Computed values

Within a hydrogen-like model (on r2SCAN's band mass), a substitutional La impurity at the Ba site in barium indate in Ima2 (remark: a hydrogen-like estimate) is found to have a HSE06-calculated depth ΔE of the deepest defect level from the closer of Ec and Ev of 0.02 eV and an ionisation energy of the La donor (E_CBM − ED) from HSE06 of 0.02 eV. Experimentally, MnF2 (P42/mnm) has a formation enthalpy of -190 kcal/mol (298 K). rutile-type manganese(II) fluoride was studied in r2SCAN meta-GGA, where its E_form equals -2.89 eV per atom. A neutral Mg vacancy in YMg2Pt in Cmcm was studied in r2SCAN meta-GGA, where its net moment change per monovacancy (ΔM_vac) equals 0.00 μB. KCdP in P4/nmm was studied in r2SCAN meta-GGA, where its mean atomic volume equals 25.7 Å³/atom. ErFe4Ge2 in Pnnm was studied in r2SCAN meta-GGA (remark: 4f moments left out), where its largest atomic magnetic moment equals 2.68 μB, its magnetization equals 1.09 T, its spin polarization ratio at the Fermi energy (absolute value) equals 14 % and its energy gain of the FM state over the most stable alternative spin configuration equals 19 meV per magnetic atom. Within r2SCAN meta-GGA, Cu₃Ag₂ in P4/nmm is found to have a net magnetic moment μ of 0.00 μ_B/atom. Within r2SCAN meta-GGA, ScTi7Nb8C16 in P-1 is found to have a mass density of 6.30 g/cm^3, a formation energy ΔEcp relative to the most competing phases of 11 meV/atom, an atomization energy per atom of 7.39 eV per atom and a N(EF) of 0.29 per eV per atom. Within HSE06 hybrid DFT, Mg8GaIr7F48 in R-3 is found to have a calculated band gap of 0.00 eV. Within r2SCAN meta-GGA, ordered Hf₀.₅Ti₁.₅P in I4mm is found to have a bulk elastic modulus of 162 GPa. Within r2SCAN+rVV10, Cs₄Ga₂Se₅ in P1̄ is found to have an elongation of the crystal's equilibrium form of 1.341, an ECS flatness of 1.45, a surface area fraction of the dominant form on the equilibrium crystal shape of 33 %, a weighted surface energy of the Wulff shape of 0.26 J/m2, a formation energy E_f of 5 nm NPs of -1.182 eV per atom and a degree of sphericity of the equilibrium crystal habit of 0.86. lanthanum monogermanide (0 1 0) in Pnma was studied in r2SCAN+rVV10, where its work function φ equals 2.94 eV. Within r2SCAN+U+rVV10, sodium hexachloromolybdate(III) in P3̄1c is found to have a bulk elastic modulus of 24 GPa. Within r2SCAN meta-GGA, H at an interstitial site in CaAu₄Cd₂ in I4/mmm is found to have a binding energy for single-H insertion of -0.57 eV, a relaxation volume of one H interstitial of 2.4 Å3 and a ΔM_tot of the cell on adding one H atom of 0.00 μB. Hf3AlB8 in P6/mmm was studied in r2SCAN, for its lowest face, where its γs equals 1.36 J/m2 and its WF equals 4.68 eV. Within r2SCAN meta-GGA, the (111) surface of Heusler Ni2MnSn in Fm-3m is found to have a work function φ of 3.83 eV. GdI2 in P63/mmc was studied in r2SCAN+rVV10, where its mass density equals 6.24 g/cm^3, its formation energy ΔEcp relative to the most competing phases equals -71 meV/atom and its atomization energy per atom equals 3.93 eV per atom.